First-principles data

According to r²SCAN, an interstitial H atom in Hf3Zr4TaC4N4 (I4/mmm) has a change in total cell magnetisation on addition of one hydrogen atom of 0.00 Bohr magnetons. According to r²SCAN, an interstitial H atom in Sc2GeTe (R-3m) has a change in total cell magnetisation on addition of one hydrogen atom of 0.00 Bohr magnetons. At the r²SCAN level, an interstitial H atom in FeCo4Al (C2/m) shows a change in total cell magnetisation on addition of one hydrogen atom of -0.65 Bohr magnetons and a total moment difference M_tot(host) − M_tot(host + one H atom) of 0.65 Bohr magnetons. According to r²SCAN, an interstitial H atom in TiWC2 (P6_3/mmc) has a change in total cell magnetisation on addition of one hydrogen atom of 0.00 Bohr magnetons. At the r²SCAN level, an interstitial H atom in LiGaSn (P6_3mc) shows a change in total cell magnetisation on addition of one hydrogen atom of 0.00 Bohr magnetons. At the r²SCAN+rVV10 level, an interstitial H atom in ordered Ba0.5Sr0.5Bi3 (Fm-3m) shows a change in total cell magnetisation on addition of one hydrogen atom of 0.00 Bohr magnetons. At the BEEF-vdW level, interstitial H in V2Re (I4/mmm) shows a change in total cell magnetisation on addition of one hydrogen atom of 0.00 Bohr magnetons. According to r²SCAN, interstitial H in CoNi3Si8 (Pm-3m) has a change in total cell magnetisation on addition of one hydrogen atom of 0.00 Bohr magnetons. At the r²SCAN level, an interstitial H atom in Zr5C4N (R-3m) shows a change in total cell magnetisation on addition of one hydrogen atom of 0.00 Bohr magnetons. According to r²SCAN, an interstitial H atom in Ta3VC4 (Pm-3m) has a change in total cell magnetisation on addition of one hydrogen atom of 0.01 Bohr magnetons. According to BEEF-vdW, an interstitial H atom in Ba6Mg19Al4 (F-43m) has a change in total cell magnetisation on addition of one hydrogen atom of 0.00 Bohr magnetons. According to r²SCAN+rVV10, an interstitial H atom in LiCdBi (F-43m) has a change in total cell magnetisation on addition of one hydrogen atom of 0.00 Bohr magnetons.